Simulation summary

We ran DD-RSH-CAM on $\mathrm{I_{Se}}$ in monoclinic As$_2$Se$_3$ (on the 4e site with 2 As neighbours at a mean 2.43 Å) and found that its shortest I–As separation, defect charge +1 is 2.64 Å, its Δr(I) from the lattice site, q = +1 is 0.19 Å, its shortest I–As separation, defect charge 0 is 2.66 Å, its Δr(I) from the lattice site, q = 0 is 0.39 Å, its shortest I–As separation, defect charge -1 is 2.64 Å and its Δr(I) from the lattice site, q = -1 is 0.46 Å.